We ran r2SCAN+rVV10 on hexagonal HfW₁₇Se₃₆ [No. 187] and found that its bulk elastic modulus is 52 GPa. We ran r²SCAN on cubic Pt₇Cd [No. 225] and found that its bulk elastic modulus is 243 GPa. We ran r2SCAN+rVV10 on O3-type NaCrS₂ and found that its bulk elastic modulus is 68 GPa. When hexagonal HfNiAl [No. 189] is calculated with r2SCAN+rVV10, the bulk elastic modulus is 161 GPa.